We ran HSE06 on MgAl2O4 (No. 160) and found that its calculated least direct gap is 6.66 eV and its calculated band gap with spin-orbit coupling is 6.65 eV. When Cs2SiSe2S (No. 12) is calculated with r2SCAN+rVV10, the mean Bader charge (Cs) is 0.81 e, the mean Bader charge (Si) is 2.44 e, the mean Bader charge (Se) is -1.31 e and the mean Bader charge (S) is -1.43 e. When ZrTi2PdN (No. 123) is calculated with r2SCAN, the states at the Fermi level is 0.60 per eV per atom. When TiV6Mo2 (C2/m) is calculated with r2SCAN, the hydrostatic bulk modulus is 157 GPa.